Simulation summary

| compound | space group | theory | result |
|---|---|---|---|
| Cd3Se2Br2 | P-4m2 | r2SCAN+D4 | minimum splitting between the top two valence bands near the VBM 0.00 eV; smallest principal effective mass of holes 0.79 mₑ; effective hole mass mh* along the direction of largest mass 3.62 mₑ; vertical energy spacing from the valence band edge to the next band below 0.00 eV; hole effective mass averaged in the layer plane 0.79 mₑ |
| In2ZnS4 | R3m | r2SCAN+rVV10 | E_form -0.76 eV per atom |